DFT results

rhombohedral ordered CoGe$_{0.5}$Si$_{0.5}$ (space group R3, #146), Cu-for-Ge substitution (Cu$_\text{Ge}$) (site 2 of 2), on 1 of 8 sublattice sites / r²SCAN (remark: doubtful) / substitution energy 0.1 eV
tetragonal KTlSe$_2$ (space group I4/mcm, #140), (101) facet, 13.2 Å thick film / r2SCAN+D3(BJ)-ATM / surface energy 0.5 J/m²